First-principles data

Formula & Case & Method & Remark & Isotropic hyperfine coupling constant of ¹⁷⁷Hf [MHz] & Axial part (A∥ − A$_{iso}$)/2 of the ¹⁷⁷Hf hyperfine tensor [MHz] \\
\hline
monoclinic HfO$_{2}$ & Vac$_\text{O}$-Ba$_\text{Hf}$ associate, charge +1, spin 1/2, on the O site with 3 Hf at a mean 2.08 Å, about C1 symmetry, nucleus: Hf with 7 O at 2.05 to 2.26 Å, 2.25 Å from the atom with the most spin & DD-PBE0 on HSE06 geometries & this charge is never the stable one; the isotropic part lacks core polarization & -11.2 & 0.32 \\